Computed values

At the r2SCAN+rVV10 level, monolayer NbOCl₂ in the NbOI₂ structure (at +2% strain along the halogen-bridged axis with the other axis held, uniform polarization reversal at fixed lattice, at the transition state) (remark: not checked against measurements) shows a shortest Nb–O bond length for 6-coordinate Nb of 1.82 Å, a max. Nb-O distance (Nb CN = 6) of 2.05 Å, a shortest Nb–Cl bond length for 6-coordinate Nb of 2.44 Å and a max. Nb-Cl distance (Nb CN = 6) of 2.54 Å.
According to ωB97X-D3(BJ), gaseous NbO(OMe)3 (name: trimethoxooxoniobium) has a shortest centre–ligand Nb–O bond distance of 1.700 Å, a maximum centre-to-ligand Nb–O distance of 1.892 Å, a minimum O-Nb-O angle of 108 deg and a ∠(O–Nb–O)_max of 111 deg.
At the r2SCAN+rVV10 level, an NbOI2-type monolayer of NbOBr2 (at -2% strain along the halogen-bridged axis with the other axis held, relaxed from a polar start) (remark: not checked against measurements) shows a shortest Nb–O bond length for 6-coordinate Nb of 1.82 Å, a max. Nb-O distance (Nb CN = 6) of 2.05 Å, a shortest Nb–Br bond length for 6-coordinate Nb of 2.58 Å and a max. Nb-Br distance (Nb CN = 6) of 2.67 Å.
According to ωB97X-D3(BJ), gaseous NbO(OMe)3⁺ (doublet, cation of: trimethoxooxoniobium) has a shortest centre–ligand Nb–O bond distance of 1.809 Å, a maximum centre-to-ligand Nb–O distance of 1.904 Å, a minimum O-Nb-O angle of 103 deg and a ∠(O–Nb–O)_max of 113 deg.
At the ωB97X-D3(BJ) level, gaseous NbO2(OH) (name: hydroxodioxoniobium) shows a shortest centre–ligand Nb–O bond distance of 1.709 Å, a maximum centre-to-ligand Nb–O distance of 1.929 Å, a minimum O-Nb-O angle of 109 deg and a ∠(O–Nb–O)_max of 117 deg.